Calculated properties

- O-substituted AlSb (F-43m, 1.56% O occupancy on the Sb site, 2.7×10²⁰ cm⁻³), periodic array of neutral dopants, undoped r2SCAN+rVV10 lattice, site symmetry 3m, no SOC: r²SCAN (remark: not checked against measurements) dopant-induced VB edge shift (host-core reference) -0.009 eV, unfolded spectral weight of the valence band maximum 78 %, percentage contribution of oxygen to the valence band maximum (VBM) 0.4 %, Ev(minority spin) − Ev(majority spin) -0.009 eV, shift of the conduction band minimum on doping, referenced to the host atomic cores 0.010 eV, spectral weight retained by the conduction band edge 88 %
- Ca dissolved interstitially in a-SiCN:H with 21% H, charge state +2, EF at midgap, averaged over the lowest-energy site of each cell: r²SCAN (remark: not checked against measurements; the glass is a bond-switching model; the guest binds to a flaw of the glass in some cells; the glass settled further in some cells) formation energy in the Ca-rich limit (bulk Ca reference) -1.86 eV, solution energy relative to an isolated Ca atom -3.96 eV
- acid dissociation equilibrium [Au(C6H5N3)(H2O)3]³⁺ ⇌ [Au(C6H5N3)(OH)(H2O)2]²⁺ + H⁺ in water, ligand, in any protonation state: benzotriazole: ωB97M-V/SMD//B3LYP-D4 with 12 explicit outer waters plus a DLPNO-CCSD(T) correction found without them (remark: the same calculation in ωB97M-V/SMD missed its lab check; the method's mean absolute error on like measurements is 1.9 log units) acid dissociation constant (pKa) at 25 °C -6.7
- alpha-quartz germanium dioxide [P3121], H in an interstitial position next to Al substituting for Ge (H_i–Al_Ge), charge 0, C1 symmetry, local vibrational mode: the highest of 6, mainly a stretch of O-H: r²SCAN (remark: the neighbours' giving way would lower it by roughly 2%) ν_anh(0→1) of the uncoupled mode 3218 cm^-1, anharmonic v = 0 → 2 transition wavenumber 6188 cm^-1, anharmonic fundamental frequency with H replaced by D 2390 cm^-1, anharmonic isotopic frequency ratio ν_H/νD 1.346, relative frequency shift due to anharmonicity Δν_anh/ν_harm -6.5 %
- O vacancy holding one H in amorphous In-Sn oxide (In:Sn = 5:1), mean of the values at the individual sites: HSE06 + transition-state theory with r2SCAN prefactors (remark: a learned potential made the glass; not checked against measurements; in r2SCAN it would probably ionise first at some sites) base-10 logarithm of the transition-state-theory rate (per second) for metal-bound H to hydroxyl conversion over the lowest barrier, q = +1, 100 °C -1.7, base-10 logarithm of the transition-state-theory rate (per second) for metal-bound H to hydroxyl conversion over the lowest barrier, q = +1, 250 °C 2.6, base-10 logarithm of the transition-state-theory rate (per second) for metal-bound H to hydroxyl conversion over the lowest barrier, q = +1, 400 °C 5.0
- a-In-Ga-O (cation ratio In:Ga = 1:5), H atom (neighbours Ga at 1.71 Å (which has 4 O), Ga at 1.76 Å (4 O); nearest O at 2.31 and 2.44 Å) at interstitial H (charge -1; as H on metal; nearest metals Ga at 1.7 Å, Ga at 1.8 Å, Ga at 2.7 Å, Ga at 3.2 Å and Ga at 3.2 Å): HSE06 on r2SCAN geometries (remark: such values missed their lab check, which had only other elements; a learned potential made the glass; usually not the lowest form at this charge) C_Q(²H) -0.044 MHz, EFG tensor asymmetry 0.80
- Si3H8* → SiH3SiHSiH3* + H* on δ-Ni2Si(100) (b < a < c), Ni-terminated, 13.4 Si nm⁻² precoverage, periodic surface cell of 1.05 square nanometres: optB88-vdW//rev-vdW-DF2 (remark: the same calculation in rev-vdW-DF2 missed its lab check on clean surfaces' barriers) forward barrier Ea,fwd, referenced to the adsorbed reactant 0.58 eV, transition-state energy referenced to the vapour-phase reactant -0.14 eV
- adsorbate-free Co (0001) facet, surface Co atom (bonded to 9 Co, and to C of the adsorbate; level with the adsorbate-free surface's top heavy atom) beside intact adsorbed benzotriazole, surface coverage 1.19 nm⁻²: PBEsol ΔSCF on r2SCAN+rVV10 geometries (remark: its lab check passed, but had no case like this; about the mean of a spin-split line) ΔEB(Co 2p3/2) relative to the substrate line -0.19 eV
- Sr/Zr co-substituted wurtzite GaN with cation-site fractions of 8.33% Sr and 8.33% Zr, zero external stress, random alloy modelled by one Ga40Sr4Zr4N48 SQS: LDA (remark: not checked against measurements) static dielectric constant perpendicular to c at fixed strain 11.32, ε∥(0) for E ∥ c at fixed strain 13.23
- Si–Si bond cleavage in the silicon cluster model SiF3-SiF3 by HF in water, extra explicit waters: 3, etchant: 1 M, mechanism: associative: r2SCAN-D4/SMD//B3LYP-D4 (remark: this method missed its lab check; no saddle was found, so a constrained structure stands in for it) Gibbs free energy of TS2 (Si–Si bond cleavage) relative to the separated reactants at 25 °C 42.7 kJ mol⁻¹
- unpassivated clean InN(11-20) surface, reaction GeH4(g) → GeH3* + H* (dissociative adsorption; GeH3 goes to the N atom and H to the In atom) at two bonded surface atoms (bare In and bare N), 1.40 nm² simulation cell: r2SCAN+rVV10 (remark: this method missed its lab check on barriers) Ea (relative to the adsorbed state) 0.60 eV, transition-state energy relative to the separated reactants 0.08 eV, reverse reaction barrier 1.67 eV, overall kinetic barrier (largest cumulative energy climb between any state and a later one) 0.60 eV
- wet-etch step in which aqueous F⁻ breaks the Sc-N bond of the ScN cluster model ScCl2(H2O)-NHSc(OH)2(H2O), 3 additional explicit water molecules, 1 M etchant, pathway in which the metal first binds the incoming group: ωB97M-V/SMD//B3LYP-D4 (remark: this method missed its lab check; includes the metal's uptake of water; the metal may hold too few waters; forms with a further bridge, which can be much lower, were left out) E_elec(RC) rel. to isolated reactants -184.0 kJ mol⁻¹, electronic energy of the first saddle point (Sc–F bond formation) measured from the separated reactants -151.0 kJ mol⁻¹, ΔE_elec (separated reactants → INT, bond intact, new metal-bound group other than H2O) -200.3 kJ mol⁻¹, electronic energy of TS2 (Sc-N bond cleavage and H transfer) relative to the separated reactants -141.2 kJ mol⁻¹, electronic energy of the post-reactive complex measured from the reactants at infinite separation -255.2 kJ mol⁻¹
- hydroxylated monoclinic HfO2(001), with 7.6 bridging OH per nm², then modified (OH replaced by Br: 3.8 per nm²), recoil ejection of Br from the surface, 6.37 eV primary knock-on atom Br, 0.87 Å deeper than the outermost atom, 2 Br–Hf bonds to the slab, directed along the normal toward vacuum, 1.06 nm² cell, 0 K, one simulation: r2SCAN molecular dynamics (remark: the fragment may still share charge with the slab where its flight was stopped) potential energy change at 13.3 fs 0.64 eV, potential energy change at 28.3 fs 1.79 eV, potential energy change at 43.3 fs 2.75 eV, potential energy change at 61.3 fs 3.59 eV, potential energy change at 82.3 fs 4.23 eV, potential energy change at 106.3 fs 4.69 eV
- the reaction SiH2Cl2* → SiH2Cl* + Cl* on Si-terminated PtSi(011) (axes b < a < c) precovered with 15.8 Si per nm², 1.58 nm² cell: harmonic transition-state theory on r2SCAN+rVV10//rev-vdW-DF2 (remark: the same calculation in rev-vdW-DF2 missed its lab check on clean surfaces' barriers; the surface itself rearranges; the layer rearranges into a lower form than its reference; the search may have missed a lower arrangement of the layer) log10 of the reverse reaction rate per site in s⁻¹ at unit coverages and 300 °C -2.7
- reduced-density amorphous InGaZnO4 (ρ = 5.53 g cm⁻³), O atom (bonded to 2 Ga and 1 Zn; 3.20 Å from the defect) at an O vacancy with one H 2.5 Å away (charge -1; as H on metal; the missing O was bonded to 4 In; the metals nearest to the vacant site are In at 1.9 Å, In at 2.0 Å, In at 2.5 Å, In at 2.7 Å and Ga at 3.6 Å): LAK on r2SCAN geometries (remark: such values missed their lab check; a learned potential made the glass; metals trap two of the electrons, and in HSE06 such forms are almost never as stable as charge +1; includes a lasting rearrangement of the glass) C_Q(¹⁷O) 4.43 MHz
- step HCOOH* → HCO* + OH* on the (211) surface of iridium precovered with 1.6 (Cp) per nm², periodic surface cell of 1.82 square nanometres: RPBE//rev-vdW-DF2 forward barrier Ea,fwd, referenced to the adsorbed reactant 0.63 eV, reverse activation energy relative to the separately adsorbed products 1.39 eV